[r²SCAN+rVV10] SrTiO3 with an amorphous structure, reaction Ti-O + HCl → Ti-Cl + H-O of one molecule with one Ti-O bond, typical 2.12 Å Ti–O bond, attacked Ti bonded to 5 O, leaving O to 2 Ti and 2 Sr at angles 97°, 100°, 134° to the bond, in the product (remark: a learned potential made the glass; other bonds change too; the molecule falls apart with no barrier): QTAIM charge of the attacked Ti center = 2.20 e, leaving O Bader charge = -1.35 e, Bader effective charge of the Cl atom originating from the molecule = -0.74 e, Bader charge of the transferred hydrogen = 0.61 e